Calculated properties

Task: estimate the DFT-HSE06 result for MgAgGaTe₃ [Cm] (remark: doubtful: it includes the strain energy of another functional's geometry).
Answer: formation energy -0.6 eV per atom

Q: What does DFT-HSE06 give for Ag₂ZnSiSSe₃ [Cm] (remark: without LO-TO splitting)?
A: The highest zone-center phonon frequency is 476 cm⁻¹.

Q: What does PET-OMat-S (machine-learned potential) give for NaSr₂AcTe₂Se₂ [P2/m] (+3% uniaxial strain along [010], other dimensions held)?
A: The energy relative to the unstrained cell is 6.225 meV/atom and the uniaxial stress, positive in tension is 1.881 GPa.

Q: What does r2SCAN+rVV10 give for BaAl₂PbO₆ [R3̄]?
A: The volume is 15 Å³ per atom.

Task: estimate the TM result for NbZr2SiC4 [P3m1].
Answer: density of states within about 0.2 eV of the Fermi level 0.403 states/eV per atom

Task: estimate the DFT-r2SCAN result for Ca₂Mg₄PdPt₃ [Amm2].
Answer: formation energy -0.8 eV per atom

Task: estimate the LDA (VWN) result for Y2AlSi2 [Immm] (+0.5% biaxial strain in the (001) plane).
Answer: density of states within about 0.2 eV of the Fermi level 0.502 states/eV per atom

Task: estimate the HSE12s result for Ba₃SrTa₂O₉ [P3̄m1] (+2% biaxial strain in the (0001) plane).
Answer: calculated smallest direct gap 5.087 eV

Task: estimate the DFT-HSE06 result for rutile-type ZrO2 [P42/mnm] (+1% biaxial strain in the (001) plane).
Answer: calculated band gap 5.1 eV
Measurements on unstrained ZrO2 (phase not stated) find a band gap of 5.8 eV.

Q: What does MACE-MPA-0 (machine-learned potential) give for CoPt₂Cu₃ [Cmcm]?
A: The volume is 13 Å³ per atom.

Task: estimate the DFT-r2SCAN result for LuInN₂ [I4₁/amd].
Answer: density 10.04 g/cm³, mean distance to the nearest neighbour 2.320 Å, lattice constant a 4.756 Å, lattice constant c 9.290 Å and mean distance from the Lu site to its 6 nearest neighbours 2.361 Å

Q: What does DFT-HSE06 give for Zr2FeRh [P4/mmm] (remark: doubtful)?
A: The volume is 18 Å³ per atom.

Q: What does DFT-PBEsol give for NaReCl₆ [R3̄]?
A: The net magnetic moment is 0.2 μB per atom.

Task: estimate the DFT-HSE06 result for Na₃VH₆ [R3̄] (on the lattice of Na3CrH6) (remark: doubtful: the run may have ended in a false, metastable or unconverged electronic or spin state).
Answer: density of states within about 0.2 eV of the Fermi level 0.445 states/eV per atom and spin polarisation near the Fermi level 100 %

Task: estimate the PET-MAD-S 1.6 (machine-learned potential) result for Ca₂SnS₃ [P3̄m1] (remark: without LO-TO splitting).
Answer: highest zone-center phonon frequency 313 cm⁻¹

Task: estimate the DFT-HSE06 result for MnRu₂Sn [R3̄m].
Answer: net magnetic moment 0.0 μB per atom

Task: estimate the DFT-PBEsol result for BaSnS₃ [R3̄c].
Answer: calculated smallest direct gap 0.371 eV

Task: estimate the PET-OMAD-S (machine-learned potential) result for LaCoAl₆ [P4/mmm].
Answer: lowest optical phonon at the zone centre (negative if imaginary) 56.71 cm⁻¹

Q: What does PET-OMat-S (machine-learned potential) give for VW [Fd3̄m] (+1.5% biaxial strain in the (111) plane)?
A: The lowest optical phonon at the zone centre (negative if imaginary) is 173.9 cm⁻¹.

Q: What does optB86b-vdW give for Cr₈N [Fm3̄m] (remark: doubtful: it includes the strain energy of another functional's geometry)?
A: The formation energy is 0.1 eV per atom.

Task: estimate the rVV10 result for Te4Sb3AsI4 [Cm].
Answer: hole mass (harmonic mean over directions) 0.486 m_e, shear modulus (Hill average) 10.26 GPa, Young's modulus (Hill average) 26.63 GPa, highest zone-centre vibration of the computed cell 175.4 cm⁻¹, energy of mixing from TeAsI and TeSbI in the P21/m structure 2.482 meV/atom and Poisson's ratio (Hill average) 0.298

Task: estimate the HISS result for Ba₃Ti₂S₇ [I4/mmm] (at 2 GPa) (remark: doubtful).
Answer: calculated smallest direct gap 1.096 eV

Task: estimate the PET-MAD-S 1.6+D3(BJ) (machine-learned potential) result for In5NP2As2 [R3m] (at 3 GPa) (remark: without LO-TO splitting).
Answer: highest zone-center phonon frequency 543 cm⁻¹

Task: estimate the DFT-PBEsol result for FePtNi [I4mm].
Answer: bulk modulus 232 GPa